Calculated properties

According to r2SCAN molecular dynamics, the recoil ejection of Ru from the surface of bare RuAl(110) (kick along the outward normal to the Ru atom, which has 4 Ru-Ru and 6 Ru-Al bonds to the surface and is outermost, 1.00 nm² cell at 0 K, one trajectory after a recoil of 7.863 eV) has a mag. moment on the Ru (atomic spheres, 153.13 fs) of 3.18 μ_B and a mag. moment on the Ru (atomic spheres, 203.77 fs) of 3.26 μ_B.